α-cristobalite SiO2(101) slab bearing 4.9 single silanols (≡Si-OH) per square nanometer of surface, band of the O-H stretch of OH bonded to Ru and Si (one mode per cell) at the reacting site before the step O-Ru(EtCp)* + N2H4 → O-Ru(NHNH2)* + EtCpH (earlier: Ru(EtCp)(dmpd) binds at O-H and loses dmpd as Hdmpd; dmpd = 2,4-dimethylpentadienyl), 1.6 nm² per periodic cell; PBEsol (remark: not checked against measurements; another conformer than in r2SCAN+rVV10); infrared intensity (per cell, field normal to the surface): 2.1 km/mol